When Mg2ZrTiO6 (I4mm) (pressurized to 5 GPa) is calculated with PBE, the relative enthalpy ΔH vs. the P4/mmm polymorph is -252.1 meV atom⁻¹.
When L12 CoPd3 (pressurized to 4 GPa) is calculated with EAM (force field), the relative enthalpy ΔH vs. the P4/mmm polymorph is -52.45 meV atom⁻¹.